| Compound | Space group | System | Method | Remark | Result |
|---|---|---|---|---|---|
| BaHAt | P4/nmm | (100) surface, 14.2 Å film | DFT-HSE06 | - | slab thickness d between the centres of the outermost atoms 12.37 Å; separation of the closest pair of atoms 2.567 Å |
| ScSH | P-6m2 | (11-20) surface, 8.7 Å film | DFT-HSE06 | - | slab thickness d between the centres of the outermost atoms 7.297 Å; separation of the closest pair of atoms 1.869 Å |
| SrAlSiH | P3m1 | (11-20) surface, 12.6 Å film | DFT-HSE06 | - | slab thickness d between the centres of the outermost atoms 12.84 Å; separation of the closest pair of atoms 1.656 Å |
| Rb₃HCl₂ | P3̄m1, No. 164 | (112̄0) facet, 9.0 Å film | DFT-HSE06 | - | slab thickness d between the centres of the outermost atoms 7.008 Å; separation of the closest pair of atoms 2.824 Å |
| TiRuFeGe (titanium ruthenium iron germanide) | F4̄3m, No. 216 | (110) facet, 8.3 Å film | DFT-r2SCAN | - | slab thickness d between the centres of the outermost atoms 6.456 Å |
| PdCu₄Zn₅ intermetallic | P4/mmm, No. 123 | (110) facet, 8.3 Å film | DFT-r2SCAN | doubtful: the cells may differ in a second way, such as a distortion that only some of them made, so their differences needn't come from the stated change | slab thickness d between the centres of the outermost atoms 6.921 Å |
| Ti5Nb2 | C2/c | (001) surface, 10.7 Å film | DFT-r2SCAN | doubtful: the cells may differ in a second way, such as a distortion that only some of them made, so their differences needn't come from the stated change | slab thickness d between the centres of the outermost atoms 10.12 Å |
| AcHO₂ | P2₁, No. 4 | (100) facet, 12.7 Å film | DFT-HSE06 | - | slab thickness d between the centres of the outermost atoms 12.67 Å; separation of the closest pair of atoms 0.959 Å |